Calculated properties

[r²SCAN+rVV10] ordered AlAs₀.₅P₀.₅ (I4̄2d, #122): formation energy per atom = -0.7 eV/atom
[optB86b-vdW] Hf₂ON (P3̄m1, #164): theoretical band gap = 0.0 eV